First-principles data

When Nb on Hf's site next to a vacancy of O in monoclinic HfO2 [P21/c] (on the O site with 3 Hf neighbours at a mean 2.08 Å, net spin 0 μB at charge +3 and 1 μB at charge +2) is calculated with DD-r2SCAN (remark: the pair isn't bound at some charges; the host also self-traps holes; such barriers missed their lab check, and real ones can be far lower), the classical thermal barrier for hole capture from the 1D configuration-coordinate model, starting charge state +2 is 1.46 eV and the Marcus activation energy for hole capture by the defect in charge state +2 is 1.15 eV.